First-principles data

Hf2O6Te in P-31m, #162
functional: r2SCAN+rVV10
cell volume per atom: 13 Å3/atom

Y3O in R-3c
functional: r2SCAN, with independent particles
k (film, λ = 365 nm): 1.86
film refractive index at 365 nm: 1.82